* zinc-blende GaP (F-43m), Te(P)-V(Ga) associate, charge -1, spin 1/2, about Cs symmetry, nucleus: P with 3 Ga at 2.35 Å, with the most spin: r2SCAN on HSE06 geometries (remark: the isotropic part lacks core polarization) A_iso(³¹P) 448 MHz, ³¹P anisotropic hyperfine coupling constant b (A∥ = a + 2b) 197 MHz
* zinc-blende InP (F-43m), Ge(P), charge 0, spin 1/2, about C1 symmetry, nucleus: P with 4 In at 2.55 to 2.58 Å, 4.13 Å from the atom with the most spin: PBEsol on HSE06 geometries (remark: sensitive to the k-mesh; the isotropic part lacks core polarization; in a test radical the isotropic part was over 25% off the all-electron value) A_iso(³¹P) 15.8 MHz, ³¹P anisotropic hyperfine coupling constant b (A∥ = a + 2b) 14.3 MHz